DFT results

Compound; Space group; Case; Method; Result
CsCaAuHg3; P3m1, trigonal; -; phonons alone in PBEsol, at 300 K; mean free path of electrons at 300 K 4.9 nm
Ta3Ru4Rh2B6; P1, triclinic; -; r2SCAN; "density 11.98 g/cm³; cohesive energy 7.05 eV/atom; states at Fermi level 0.492 per eV per atom"
Li2B3N3Br2; P321, trigonal; -; r2SCAN+rVV10; volume 16 Å³/atom
Mg2RhPd; Fm-3m, cubic; -; PBEsol; volume 15 Å³/atom
germanium monosulfide; P63mc, hexagonal; -; r2SCAN; net moment 0.0 μB/atom
V3Sn; Cmcm, orthorhombic; -; r2SCAN; "spin polarisation of the current, negative for the minority spin -3 %; lowest plasma frequency of any direction 2.47 eV; highest plasma frequency of any direction 3.15 eV; resistivity times mean free path 16.5 10⁻¹⁶ Ω m²; resistivity times mean free path, along the best axis 13.8 10⁻¹⁶ Ω m²; resistivity times mean free path, along the worst axis 22.9 10⁻¹⁶ Ω m²"
NiCuAl2Si2; R3m; -; r2SCAN; "phonon-limited resistivity at 300 K along the best direction in r2SCAN 5.40 μΩ cm; ratio of the highest to the lowest resistivity by direction in r2SCAN 1.1; phonon-limited resistivity at 77 K by Ziman's formula in r2SCAN 0.44 μΩ cm; rise of the phonon-limited resistivity with temperature at 300 K in r2SCAN 0.42 % per K; Drude lifetime of the electrons at 300 K in r2SCAN 25.0 fs; plasma energy in r2SCAN 5.93 eV"
TiRuSi; Pnma, orthorhombic; -; r2SCAN+rVV10; "plasmonic quality −ε1/ε2 at 633 nm 0.00; reflectance at 633 nm 54 %"
SrMgSi; Pnma, orthorhombic; -; r2SCAN+rVV10; net moment 0.0 μB/atom
LuYBr3Cl3; R3, rhombohedral; -; r2SCAN+rVV10; "highest vibration at Γ, without the longitudinal shift 258 cm⁻¹; strongest Raman line between 120 and 400 cm⁻¹ 190 cm⁻¹; scattering efficiency of the strongest Raman line between 120 and 400 cm⁻¹ 109.0 10⁻⁹ per cm and steradian; scattering efficiency of all the Raman lines between 120 and 400 cm⁻¹, longitudinal ones aside 174.1 10⁻⁹ per cm and steradian; share of the strongest Raman line between 120 and 400 cm⁻¹ in the spectrum's area 33 %"
BaHf(BO3)2; R-3; -; r2SCAN, fully quasi-harmonic; mean linear thermal expansion at 300 K in the full quasi-harmonic approximation by r2SCAN 4.6 10⁻⁶/K
KLa4Ti3NbO15; P-3, trigonal; (0001) slab, alternative slab cut; r2SCAN; surface energy 0.9 J/m2